Calculated properties

At the harmonic transition-state theory on RPBE//rev-vdW-DF2 level, the reaction SiI4* → SiI3* + I* on Ni-terminated δ-Ni2Si(100) (axes b < a < c) (remark: the saddle has no imaginary mode on a rigid slab; the barrier may be too low, as DFT didn't follow the whole path; it probably has a faster way to split; the saddle is mainly another motion than the bond's breaking) shows a log10 kf(200 °C) in s⁻¹ of 12.1, a log10 kf(300 °C) in s⁻¹ of 12.2, a log10 kf(400 °C) in s⁻¹ of 12.2, a base-10 logarithm of the per-site reverse rate constant in s⁻¹ at 300 °C and unit coverages of -4.3 and a log10 of the reactive uptake coefficient per gas-surface collision at T = 300 °C of -0.2.
At the LAK level, CsCl-type AlOs (geometry optimized at the r²SCAN level) shows a ρλ at constant λ of 5.66 ×10⁻¹⁶ Ω m².
According to B2GP-PLYP-D3(BJ)//ωB97X-D3(BJ), the gas-phase ion-pair formation e⁻ + AlMe2(NEtMe) → AlMe(NEtMe)⁺ + CH3⁻ + e⁻ (remark: not checked against measurements) has a reaction threshold energy from thermochemistry at 0 K of 9.43 eV.
At the LAK on r2SCAN geometries level, an O atom (bonded to 1 In and 2 Ga; 3.53 Å from the defect) at an O vacancy (charge 0; the missing O was bonded to 1 In, 1 Ga and 1 Zn; nearest metals Ga at 1.4 Å, Zn at 1.6 Å, In at 2.4 Å, Ga at 3.1 Å and In at 3.4 Å) in a-InGaZnO (In:Ga:Zn = 1:3:2) (remark: such values missed their lab check; a learned potential made the glass) shows a ¹⁷O C_Q of 4.55 MHz.
According to scalar-relativistic r2SCAN, a neutral Sr atom interacting with a neutral Pt atom in vacuum (lowest-energy state found, μ > 0 for Pt(δ+) polarity) has a μ(R = 1.4 Å) of -5.60 D, a μ(R = 1.5 Å) of -5.67 D, a μ(R = 1.6 Å) of -5.71 D, a μ(R = 1.8 Å) of -5.92 D, a μ(R = 2 Å) of -6.47 D and a μ(R = 2.2 Å) of -7.24 D.
At the r2SCAN+rVV10 level, the TMA precursor adsorbed on bare Ru(10-10) (molecular adsorption, coverage 1.09 nm⁻²) (remark: this method missed its lab check; partly dissociated, with a bond stretched by over 18%; at best metastable, as a reacted form is lower in r2SCAN+rVV10) shows an adsorption energy referenced to ½ (AlMe3)2 of -2.40 eV.
According to r2SCAN with spin–orbit coupling, LaB6 (space group Pm-3m) (r2SCAN structure) has a ⟨vF⟩ of 10.4 ×10⁵ m/s.
According to r2SCAN with spin–orbit coupling + Boltzmann transport with a constant relaxation time, SrPd4B (space group Pnma) (r2SCAN structure, axes b < a < c) (remark: the same calculation in r2SCAN missed its lab check on Hall coefficients for a constant mean free path; the mean Hall coefficient's sign depends on the scattering that is assumed; so anisotropic that a polycrystal's value can lie far from the mean) has an ordinary Hall coefficient R0 at 295 K in a weak field parallel to a (negative for electron-like carriers) of 4.58 ×10⁻¹⁰ m³/C, an ordinary Hall effect (OHE) coefficient in a weak b-axis magnetic field at 295 K (negative for electrons) of -4.97 ×10⁻¹⁰ m³/C, an ordinary part of the weak-field Hall coefficient at 295 K for H//c (RH < 0 if electron-like) of -10.3 ×10⁻¹⁰ m³/C and a low-field ordinary Hall constant at 295 K, averaged over field directions (positive if hole-like) of -3.55 ×10⁻¹⁰ m³/C.
At the B2GP-PLYP-D3(BJ)//ωB97X-D3(BJ) level, gaseous LaI2 (name: lanthanum diiodide) (remark: not checked against measurements; probably a little low, as the bonds to iodine come out too short) shows an electron affinity at the fixed neutral geometry of 1.26 eV and a negative-ion vertical detachment energy of 1.56 eV.
At the ωB97M-V/C-PCM//B3LYP-D4 level, the aqueous oxidation of the Si-H bond of SiH(SiH3)2-H (a cluster model of silicon) by ClO⁻ (3 further explicit waters, etchant at 1 mol/L, an alternative to the lowest path found, one-step oxidation) (remark: this method missed its lab check) shows an overall free-energy barrier ΔG‡ (25 °C, largest climb from the reactants or any earlier minimum) of 94.1 kJ mol⁻¹.
At the CCSD(T)//ωB97X-D3(BJ) level, the gas-phase dissociative ionization e⁻ + PH2(OtBu) → PH(OtBu) + H⁺ + 2 e⁻ (remark: not checked against measurements) shows a reaction threshold energy from thermochemistry at 0 K of 16.84 eV.
At the r2SCAN ΔSCF on r2SCAN+rVV10 geometries level, a surface Mo atom (bonded to 10 Mo, and to Ru of the adsorbate; level with the adsorbate-free surface's top heavy atom; one of 2 alike) beside intact adsorbed Ru(EtCp)2 on bare Mo(110) (coverage 0.89 per nm²) (remark: its lab check passed, but had no case like this; partly dissociated, with a bond stretched by over 18%) shows an EB(Mo 3d5/2) (EF = 0, calibrated to one experimental line) of 227.65 eV, a Mo 3d5/2 core-level shift with respect to the substrate line of -0.24 eV, a Mo 3d5/2 BE shift from the substrate line (initial-state part only) of -0.12 eV and a ΔBE_final(Mo 3d5/2) vs. substrate peak of -0.12 eV.
According to ωB97M-V//ωB97X-D3(BJ), the gas-phase reaction VO2⁻ → VO⁻ + O (remark: not checked against measurements) has a ΔE_diss(0 K) of 6.15 eV.
At the transition-state theory on optB88-vdW//r2SCAN+rVV10 level, the reaction MoCl5 → MoCl5* (between the inhibitors) at a full inhibitor layer of butylphosphonic acid (bound by BuPO3H2 → PC4H10O3* + H*; 3.8 per nm²) on bare (001) face of TiSi2 in the C54 structure (Strukturbericht notation) (1.57 nm² supercell, gas pressure 10 Pa) (remark: not checked against measurements; each molecule is taken to wait as the bound ion; from a constrained structure, not a true saddle; the adsorbed precursor is ionized, so this holds only at about one per cell; the product can fall back, so it assumes a further step that takes 1 s; the slab has a lower form; the top may be a constrained point on the way into the layer; with estimated vibrations) shows a log10(r_net / s⁻¹) per site at 250 °C, competing reactions neglected of -5.4, a log10(r_net / s⁻¹) per site at 400 °C, competing reactions neglected of -4.8 and a log10(r_net / s⁻¹) per site at 550 °C, competing reactions neglected of -5.8.
At the r2SCAN level, an O atom (bonded to 1 In and 2 Ga; 1.69 Å from the defect) at interstitial H (charge +1; as a hydroxyl; nearest metals Ga at 2.3 Å, Ga at 2.5 Å, Ga at 2.5 Å, In at 2.6 Å and Zn at 3.0 Å) in a-InGaZnO (In:Ga:Zn = 2:2:1) (remark: such values missed their lab check; a learned potential made the glass) shows a ¹⁷O C_Q of 4.11 MHz and a ηQ of 0.77.
At the binary-encounter-Bethe (BEB) theory on Hartree-Fock orbitals with an ωB97M-V threshold level, gaseous WCp2H2 (name: bis(cyclopentadienyl)dihydridotungsten) (remark: not checked against measurements; Hartree-Fock's electronic state may differ from DFT's) shows a rate coefficient for ionization by electron impact (Maxwell–Boltzmann distribution, k_BT_e = 2 eV) of 2.2e-15 m³/s, a rate coefficient for ionization by electron impact (Maxwell–Boltzmann distribution, k_BT_e = 3 eV) of 1.1e-14 m³/s, a rate coefficient for ionization by electron impact (Maxwell–Boltzmann distribution, k_BT_e = 5 eV) of 5.3e-14 m³/s and a rate coefficient for ionization by electron impact (Maxwell–Boltzmann distribution, k_BT_e = 10 eV) of 2.3e-13 m³/s.
At the transition-state theory on optB88-vdW//r2SCAN+rVV10 level, the reaction [C2H2N3]* + MoCl5 → Cl* + [C2H2N3]MoCl4 at a full inhibitor layer of 1,2,4-triazole (bound by triazole + NH2* → C2H2N3* + NH3; 3.4 per nm²) on a-Si3N4 with an areal density of 4.3 per nm² for NH2 and 4.3 per nm² for NH (1.16 nm² supercell, gas pressure 10 Pa) (remark: not checked against measurements; its edge-sharing tetrahedra may be unusually reactive; one patch of a glass that a learned potential made; the slab has a lower form; with estimated vibrations) shows a log10[k_des(product) (s⁻¹)] at 400 °C of 13.1.
At the PBE0-D3(BJ) level, the gas-phase reaction Se(OiPr)2 → SeH(OiPr) + Me2CO (remark: not checked against measurements) shows a reaction enthalpy at 298 K of 8.9 kJ mol⁻¹ and a ΔS_rxn at 298 K and 1 bar of 199 J/(mol K).
At the ωB97M-V/SMD//B3LYP-D4 level, Si–Si bond cleavage in the SiGe cluster model Si(GeH3)2(OH)-SiH3 by OH⁻ in aqueous solution (1 M etchant, 3 more waters treated explicitly, associative channel) (remark: this method missed its lab check) shows an overall free-energy barrier ΔG‡ (25 °C, largest climb from the reactants or any earlier minimum) of 56.4 kJ mol⁻¹, a per-bond log10 TST rate (rate in s⁻¹) for 1 M etchant at T = 25 °C of 2.9 and a log_10 of the per-bond second-order Eyring rate constant (M⁻¹ s⁻¹) at 25 °C in the dilute limit of 5.5.
According to HSE06, a Zr_{Hf} center in o-hafnium(IV) oxide (space group No. 29) (lowest-energy configuration for each charge state) (remark: the supercell may bias an open shell's anisotropy; not checked against measurements) has a Fermi level above EV at which the stable charge state changes between 0 and -1, for a hydrostatic volume change of -1.5% of 5.732 eV, a Fermi level above EV at which the stable charge state changes between 0 and -1, for a hydrostatic volume change of +1.5% of 5.615 eV, a (0/-1) charge transition level above the VBM at -2% biaxial strain in the (001) plane of 5.744 eV, a (0/-1) charge transition level above the VBM at +2% biaxial strain in the (001) plane of 5.590 eV, a CTL (0/-1) referenced to the valence band edge at -1% strain, uniaxial loading along [100] of 5.652 eV and a CTL (0/-1) referenced to the valence band edge at +1% strain, uniaxial loading along [100] of 5.685 eV.
At the ωB97M-V/SMD//B3LYP-D4 with no outer waters level, the aqueous conversion of [ZnCl(OH)(H2O)2] (distorted tetrahedral, singlet) to [ZnCl(OH)(H2O)3] (trigonal bipyramidal, singlet) (reaction balanced with liquid water) (remark: not checked against measurements) shows a Gibbs energy change under standard-state conditions at 25 °C of 11.6 kJ mol⁻¹.
At the PBE0-D3(BJ)//ωB97X-D3(BJ) level, the gas-phase fragmentation of La(OH) into atomic lanthanum and OH (remark: not checked against measurements; an atom's spin-orbit lowering may be too small) shows a D_0 of 5.21 eV.
At the r2SCAN level, an O atom (bonded to 2 In and 1 Ga; 2.63 Å from the defect) at an O vacancy (charge +2; the missing O was bonded to 2 In and 1 Ga; nearest metals Ga at 1.7 Å, In at 2.5 Å, In at 2.7 Å, Zn at 3.1 Å and In at 3.4 Å) in amorphous InGaZnO4 of low density (4.75 g/cm³) (remark: such values missed their lab check; a learned potential made the glass) shows a ¹⁷O C_Q of 5.26 MHz and a ηQ of 0.34.
According to PBEsol (partly with r2SCAN force constants) + T-matrix and Boltzmann transport, a Fe_{Ge} center in zincblende Ge0.5Si0.5 (space group No. 216) (ordered host, defect in charge state 0) (remark: the same calculation in r2SCAN missed its lab check; from a small supercell, whose images affect the defect strongly; the real, disordered material conducts heat much less well) has a κph (T = 300 K, n_def = 1 × 10¹⁷ cm⁻³) of 109 W/m-K, a κL at 300 K with 1 × 10¹⁸ defects/cm³ of 108 W/m-K, a lattice thermal conductivity (LTC) with 1 × 10^19 defects/cm^3 at T = 300 K of 101 W/m-K, a lattice thermal conductivity at 300 K for a defect concentration of 1 × 10²⁰ cm⁻³ of 67.9 W/m-K and a κph (T = 300 K, n_def = 1 × 10²¹ cm⁻³) of 27.9 W/m-K.
According to transition-state theory on rev-vdW-DF2//r2SCAN+rVV10, HfCl4 adsorbed on a full inhibitor layer of ethanol (bound by EtOH → C2H5O* + ½ H2; 6.7 per nm²) on bare TiN(100) slab (1.78 nm² supercell, gas pressure 10 Pa) (remark: not checked against measurements; with estimated vibrations) has a log10 of the equilibrium site occupancy (fraction of sites) by the intact molecule at 250 °C, neglecting reactions of -10.4.
At the RPBE on rescaled r2SCAN geometries level, the Ti_Cu-H_i pair in Cu (copper) (space group No. 225) (108-atom host supercell) (remark: not checked against measurements) shows an Eb of the most stable configuration found (Eb > 0 for attraction) of 0.137 eV.
According to one-shot HSE06 on r2SCAN+rVV10 orbitals and geometries, a free-standing (011) film of 8 cation layers cut from non-polar orthorhombic (Pbcn) ZrO2 (indexed on a 5.0 × 5.6 × 5.2 Å cell, with 3 H2O taken up on each face per 38 Å² cell) (remark: this method missed its lab check; the Pbcn crystal isn't quite a minimum; sensitive to the arrangement of H; the k-mesh can miss a band edge) has an E_vac − E_VBM(bulk) on the side with the higher vacuum level of 7.63 eV and an ionisation potential from the bulk valence band maximum at the lower-vacuum-level face of 7.10 eV.
At the r2SCAN level, an O atom (bonded to 2 In and 1 Ga; 3.10 Å from the defect) at interstitial H (charge +1; as a hydroxyl; nearest metals Ga at 2.3 Å, Ga at 2.4 Å, Ga at 2.5 Å, Ga at 2.8 Å and Ga at 3.4 Å) in amorphous oxide of In and Ga in the atomic ratio 1:5 (remark: not checked against measurements; a learned potential made the glass; includes a lasting rearrangement of the glass; without the cell's charged background, about 0.2 eV higher per unit of positive charge; with the core hole its sign may differ) shows an initial-state contribution to the O 1s binding energy shift from the average over O atoms in the defect-free film of -0.11 eV and an initial-state contribution to the O 1s binding energy shift, referenced to the same atom with no defect present of -0.05 eV.
According to r2SCAN, a nearest-neighbor H_{i}–Sn_{Si} pair in c-elemental silicon (charge +1, Cs symmetry, local vibrational mode: the 2nd highest of 2, a bend or wag of H across its bonds to Si and Sn) (remark: less sure, as it changed much in a smaller cell) has a harmonic frequency ω of 653 cm^-1 and a wavenumber ν̃ in the harmonic approximation (Si-30 replacing one Si-28 atom 1.52 Å away from the defect's H) of 650 cm^-1.
At the ωB97M-V//ωB97X-D3(BJ) level, the gas-phase dissociative electron attachment e⁻ + TeOF4 → TeOF3 + F⁻ (remark: not checked against measurements; unsure, as CCSD(T) disagrees) shows a reaction threshold energy from thermochemistry at 0 K of -0.29 eV.
At the RPBE on rescaled r2SCAN geometries level, CoSi (cobalt monosilicide) (space group No. 198) (remark: not checked against measurements) shows an area-normalised bulk conductance in the ballistic limit ([10-1] direction, 300 K) of 0.0755 ×10¹⁵ S/m².
According to RPBE//rev-vdW-DF2, *Al(C2H5)Cl2 → *Al(C2H5)Cl + *Cl on Al3Ta(110) (Al-terminated) has an activation energy from the adsorbed reactant of 0.37 eV and an energy of the activated complex relative to the reactant in the gas phase of -0.71 eV.